Computed values

* CoSi2 (Fm-3m), fluorite-type structure, in shear on (111) along [-1-12], other stresses relaxed: r²SCAN (remark: this method missed its lab check; in r2SCAN an instability sets in before the peak) normalized ideal shear strength τ_max/G 0.353